DFT results

C4Ta5Ti3 [P3m1, no. 156], (0001) in-plane biaxial strain of -2% by r2SCAN => εzz (z normal to the (0001) plane) 1.093 %